HSE06 gives Sc in place of Ni at the interface of NiGe(101) on Ge(111) (1.79×10¹⁴ per cm²) (remark: another sort of site lies lower; a nearly equal site gives another shift; a lone dopant may differ; an idealized interface; the same calculation in r2SCAN failed its lab check) a solute energy relative to the main interface site (substituted for Ni, second atomic layer on the NiGe side) of 0.00 eV, an E_rel (replacing Ge, NiGe atomic layer 3, ref. main interface site) of -0.25 eV and an energy for Ni-site substitution in the NiGe interior with respect to the main interfacial site of 1.45 eV.
r2SCAN+rVV10 with HSE06 band edges gives Pd(111) bonded to bismite-type Bi₂O₃(1̄01) a ΦBn of 1.88 eV.
r2SCAN+rVV10 with HSE06 band edges predicts that I41/amd HfSiO4(100) on P-3m1 Ho2O2Se(0001) (remark: 4f levels left out) has a ΔEv (film relative to the substrate) of -4.66 eV and a ΔEc (film relative to the substrate) of -0.33 eV.
r2SCAN gives the GaN/a-Hf₀.₆Ho₀.₄O₁.₈ interface (remark: a learned potential made the glass) a volumetric mass density of the gate dielectric of 8.766 g/cc and a gate dielectric optical permittivity ε_opt of 3.937.